First-principles data

The reaction N-H* + SiPh(OMe)3 → N-SiPh(OMe)2* + MeOH (first ligand exchange) on β-Si3N4(0001) with mixed NH2 (6.0 per nm²) and NH (6.0 per nm²) termination (1.50 nm² slab cell) was studied in rev-vdW-DF2//r2SCAN+rVV10 (remark: r2SCAN+rVV10 missed its lab check on barriers; a higher saddle may lie on the way), where its activation energy from the adsorbed state equals 1.08 eV, its saddle-point energy relative to the separated reactants equals 0.41 eV, its barrier for the back reaction of the adsorbed products equals 0.93 eV and its effective energy barrier including the desorption step (largest climb from any state to any later state) equals 1.08 eV.

An I atom (in HHfI2S; bonded to Hf; one of 2 alike) of the adsorbed product of the step O-HfI3* + H2S → O-HfI2(SH)* + HI (earlier: HfI4 binds at O-H and loses I as HI) on α-cristobalite SiO2 (101) with silanol number α_OH = 4.9 nm⁻² (single silanols) (surface coverage 0.61 nm⁻²) was studied in HSE06 ΔSCF on r2SCAN+rVV10 geometries (remark: its lab check passed, but had no case like this; the product may have lower forms), where its I 3d5/2 core-electron binding energy (CEBE) from the adsorbate-free substrate's vacuum level on a scale anchored to one measured line equals 625.23 eV.

an O vacancy with added H and OH near the interface of HfO2/SiO2 on Si0.75Ge0.25(001) strained to Si (in amorphous SiO2 on top of Si0.75Ge0.25(001), 0.1 Å away from their boundary, interface 1) was studied in HSE (remark: one site in one model; a lower structure may be missing; not checked against measurements), where its binding energy (positive if bound) relative to a free H atom and a free OH radical (charge 0 before and after) equals 5.95 eV, its binding energy (positive if bound) relative to a free H atom and a free OH radical (Fermi level at the VBM of Si0.75Ge0.25) equals 5.95 eV, its binding energy (positive if bound) relative to a free H atom and a free OH radical (Fermi level at mid-gap of Si0.75Ge0.25) equals 5.95 eV and its binding energy (positive if bound) relative to a free H atom and a free OH radical (Fermi level at the CBM of Si0.75Ge0.25) equals 5.95 eV.

An O atom (bonded to 2 In and 1 Ga; to 3 In and 1 Ga without the defect; 2.60 Å from the defect) at an O vacancy (charge +2; the missing O was bonded to 1 In, 1 Ga and 1 Zn; nearest metals Ga at 2.1 Å, In at 2.5 Å, Zn at 2.5 Å, In at 3.3 Å and Ga at 3.4 Å) in low-density amorphous structure of InGaZnO4 at 4.75 grams per cubic centimetre was studied in r²SCAN (remark: not checked against measurements; a learned potential made the glass; without the cell's charged background, about 0.2 eV higher per unit of positive charge; with the core hole its sign may differ), where its initial-state O 1s core-level binding energy shift relative to the O average in the defect-free film equals -0.16 eV and its initial-state chemical shift of the O 1s XPS binding energy from the same atom's defect-free value equals 0.09 eV.

Within PBEsol + defect scattering theory, Al(i) in CuAl (C2/m, no. 12) (with off-site displacement of a single Cu atom, 125° between the a and c axes) (remark: not checked against measurements; less reliable, as a host atom has left its site) is found to have a direction-averaged residual resistivity per atomic percent in the dilute limit of 6.40 μΩ cm per at.%.

a rutile TiO2 supercell of 16 formula units with 3 Ti replaced by Sc and another 1 Sc added interstitially (lowest in energy of the arrangements tried, relaxed to σ_ij = 0, P1 space group, indexed on the ideal rutile cell with a ≤ b) was studied in GGA-PBEsol (remark: not checked against measurements; the rutile cell can't hold a distortion that may lower it), where its unit-cell edge length a equals 4.711 Å, its lattice parameter b equals 4.828 Å, its c-axis length equals 2.963 Å, its formula-unit volume equals 33.64 Å3 and its maximum angular distortion of the unit cell from 90° equals 3.2 deg.

Ir–ring bond cleavage in Ir(cyclo[CCHCHCHCH])(CO)2* on Ir(111) to give adsorbed Ir(CO)2 and adsorbed cyclo[CCHCHCHCH] was studied in rev-vdW-DF2 (remark: this method missed its lab check), where its forward activation barrier from the adsorbed reactant equals 0.84 eV.

WI2 (Cmce) was studied in rev-vdW-DF2, where its top of the phonon spectrum, neglecting LO/TO splitting equals 232 cm-1, its zero-point vibrational energy (ZPVE) equals 0.022 eV per atom and its vibrational entropy S_vib(298 K), per mol f.u. equals 131.4 J/(mol K).

Within r2SCAN+rVV10//rev-vdW-DF2, CH2CHCHCH* on Ru(0001) (remark: the same calculation in rev-vdW-DF2 missed its lab check) is found to have a reaction energy of formation from gaseous CH4 and gaseous H2 of 2.83 eV.

Within r2SCAN+rVV10, initially bare Cu(111), after adsorbing 1.5 H per nm² (0.66 nm² cell) (remark: this method missed its lab check on level shifts) is found to have a surface work function of 4.92 eV and a modification-induced work function change, ΔΦ of -0.03 eV.

an isolated neutral C–Rb atom pair (ΔE = E_pair − ΣE_atom, lowest electronic state identified) was studied in scalar-relativistic MP2 (remark: not checked against measurements), where its V(r = 0.125 Å) equals 10427.4 eV, its V(r = 0.15 Å) equals 7516.1 eV, its V(r = 0.2 Å) equals 4341.8 eV, its V(r = 0.25 Å) equals 2802.6 eV, its V(r = 0.3 Å) equals 1915.8 eV and its V(r = 0.35 Å) equals 1323.4 eV.

Within rev-vdW-DF2, CNH adsorbed on Al-terminated RuAl(100) is found to have a nearest-neighbour C_ads–Al_surf distance of 1.99 Å, a nearest-neighbour C_ads–Ru_surf distance of 2.28 Å, a nearest-neighbour N_ads–Al_surf distance of 2.00 Å, an adsorbate C–N bond length of 1.48 Å and an adsorbate N–H bond length of 1.03 Å.

An O atom (neighbours In at 2.05 Å (which has 5 O), In at 2.09 Å (5 O), In at 2.17 Å (5 O); 2.78 Å from the defect) at an O vacancy (charge +2; the missing O was bonded to 4 In; nearest metals In at 2.1 Å, In at 2.2 Å, In at 2.9 Å, In at 3.0 Å and In at 3.9 Å) in a-In2O3 (spectral broadening 1 eV, measured ZnO peak used as the energy calibration standard) was studied in LAK with a full core hole on r2SCAN geometries (remark: not checked against measurements; a learned potential made the glass), where its X-ray absorption cross-section σ at O K-edge peak 1 of 4 equals 1.16 Mb, its O K-edge XANES peak height (absolute cross section, 2nd of 4 peaks) equals 0.76 Mb, its O K-edge NEXAFS cross section at the 3rd of 4 maxima equals 0.44 Mb and its photoabsorption cross-section σ at O K-edge peak 4 of 4 equals 0.42 Mb.

the gas-phase dissociative ionization e⁻ + nPr → C3H6 + H⁺ + 2 e⁻ (parent molecule: propyl radical) was studied in ωB97M-V//ωB97X-D3(BJ) (remark: not checked against measurements), where its thermodynamic threshold energy at 0 K equals 14.84 eV.

an O vacancy near the interface of amorphous Al2O3 on amorphous InGa3Zn2O8 (4.9 Å into the amorphous InGa3Zn2O8 from interface 1) was studied in HSE (remark: one site in one model; the glass itself may hold the carrier; a lower structure may be missing; this method missed its lab check), where its +2/0 CTL referenced to the VBM of amorphous InGa3Zn2O8 equals 2.71 eV.

the gas-phase abstraction pathway from SiF4 + SiH3 to SiF3 + SiH3F was studied in ωB97X-D3(BJ), where its reacting Si-F bond length in reactant 1 equals 1.57 Å, its MBO of the reacting Si–F bond in reactant 1 equals 1.20 and its q(Si) (Hirshfeld, reactant 1) equals 0.69 e.